MgAl2O4 spinel, substitutional lithium on the aluminum site / DD-RSH-CAM / highest stable defect charge state 2 e / lowest value of q among the stable charge states -2 e
TiSi2 (Cmcm), interstitial Br, most stable site, Br takes a site of Si and pushes that atom out, Br next to 6 Ti and 7 Si, host Si displaced off the lattice sites, Br taken from Br2 gas / PBEsol on rescaled r2SCAN geometries (remark: not checked against measurements; the lowest interstitial has a host atom off its site, which may take a high barrier to reach) / solution energy E_sol excluding zero-point energy 7.19 eV / E_sol incl. r2SCAN ZPE 7.21 eV
tetragonal ordered In0.5Al0.5P (P-4m2, No. 115), substitutional boron on the indium site / r2SCAN with HSE06 band edges / only thermodynamically stable charge state 0.00 e
gas-phase reaction of ScBr3 with (CH3)2NNH2 to form Sc(CH3N(CH3)NH)Br2 by proton transfer and HBr elimination / CCSD(T)//ωB97X-D3(BJ) (remark: the same calculation in ωB97M-V missed its lab check on transition metals' reaction enthalpies) / ΔH of reaction at 298 K -1.2 kJ mol⁻¹